Zr₂AuAg [I4/mmm], (100)-oriented surface, film thickness 8.5 Å / r2SCAN+SOC / calculated band gap: 0.0 eV
calcite-type nickel(II) carbonate, neutral C self-interstitial, 40-atom simulation cell / r²SCAN (remark: not the ground state) / net spin moment of the cell: 14 μB / largest spin moment on one atom: 1.701 μB
AgInSO [P2/m] / WC (remark: doubtful: it includes the strain energy of another functional's geometry) / energy of mixing from AgInO2 and AgInS2 in the R-3m structure: 103.3 meV/atom
Cd₅Hg₃Te₈ [P4̄] / r²SCAN / lattice constant a: 6.566 Å / lattice constant c: 13.12 Å
CaV2O6 [C2/m], Cr substituting for V, 8.33% Cr / r²SCAN / lattice constant a: 10.15 Å / lattice constant b: 3.643 Å / lattice constant c: 7.097 Å / mean distance from the doped site to its 5 nearest neighbours: 1.795 Å / change in volume per atom: 0.004 %
Sc₄RhPt₂Pd [R3̄m], neutral Pt on the Pd site, 32-atom simulation cell / HSE06 / density of states within about 0.4 eV of the Fermi level: 0.452 states/eV per atom
Sc₃Au₃Zn₂Sn [Amm2] / r²SCAN (remark: doubtful: the cell and its end members may not have kept one structure) / energy of mixing from ScAuSn and ScAuZn in the P-62m structure: -37.31 meV/atom
TaMoS₃Te [Imm2], neutral Ta on the Mo site, 24-atom simulation cell / r2SCAN+rVV10 / mean outward shift of the defect site's first shell of neighbours: 0.021 Å / largest shift of a host atom: 0.103 Å